{"compound": "OH-terminated amorphous SiO₂ (4.1 OH nm⁻²)", "system": "reaction O-[C8H11O2Si]* + Ru(EtCp)2 → O-Ru(EtCp)* + [C8H11O2Si]EtCp (Ru(EtCp)2 = bis(ethylcyclopentadienyl)ruthenium) at a full inhibitor layer of trimethoxy(phenyl)silane (bound by SiPh(OMe)3 + H* → SiC8H11O2* + CH4O; 2.1 per nm²), less one molecule per cell,, 1.45 nm² cell", "method": "r2SCAN+rVV10", "remark": "not checked against measurements; a higher saddle may lie on the way; from a constrained structure, not a true saddle; one patch of a glass that a learned potential made; the reference layer relaxed to a lower form; the slab has a lower form", "transition-state level, with the zero of energy at the separated reactants [eV]": 3.74, "activation energy Ea referenced to the adsorbed state [eV]": 4.69}
{"compound": "amorphous-phase GeS₂", "system": "reaction Ge-S + HF → Ge-F + H-S of one molecule with one Ge-S bond, lowest found in a search over such bonds", "method": "r2SCAN on r2SCAN+rVV10 geometries", "remark": "barely checked against measurements; a learned potential made the glass; probably about 0.2 eV too low, to judge by coupled cluster on molecules; the molecule may have easier ways to react; includes a lasting rearrangement of the glass; a higher saddle may lie on the way", "ETS (vs. free gas + empty glass) [eV]": 0.16}
{"compound": "amorphous HfO2 with 6.7 OH per nm²", "system": "reaction O-H* + RuO4 → O-RuO3(OH)*, 1.19 nm² cell", "method": "HSE06-D3(BJ)//r2SCAN+rVV10", "remark": "r2SCAN+rVV10 missed its lab check on barriers; one patch of a glass that a learned potential made", "transition-state level, with the zero of energy at the separated reactants [eV]": 0.78}
{"compound": "amorphous Si3N4 with 4.3 NH2 and 4.3 NH per nm²", "system": "reaction N-H* + Hf(OtBu)4 → N-Hf(OtBu)3* + tBuOH (Hf(OtBu)4 = tetrakis(tert-butoxo)hafnium) at a full inhibitor layer of acetic acid (bound by AcOH + NH2* → C2H3O2* + NH3; 4.3 per nm²), 1.16 nm² cell", "method": "r2SCAN+rVV10", "remark": "not checked against measurements; from a constrained structure, not a true saddle; its edge-sharing tetrahedra may be unusually reactive; one patch of a glass that a learned potential made; the slab has a lower form", "transition-state level, with the zero of energy at the separated reactants [eV]": 1.56, "increase in TS energy caused by the inhibitor, relative to the uninhibited surface, each at its best site [eV]": 2.54}